With HSE06 ΔSCF on r2SCAN+rVV10 geometries, we obtain for a surface Hf atom (bonded to 5 O, and to F of the adsorbate; 0.9 Å below the adsorbate-free surface's top heavy atom) beside intact adsorbed WF6 on bare monoclinic HfO2(001) (coverage 0.95 per nm²) (remark: its lab check passed, but had no case like this; the surface is metastable, as it has a lower form; its calibration, in a metal, may not carry over; at best metastable, as a reacted form is lower; a bond of the surface opens; less sure for a transition metal in a compound) a core-level Hf 4f7/2 binding energy (from the vacuum level of the adsorbate-free surface, calibrated to one measured line) of 22.25 eV.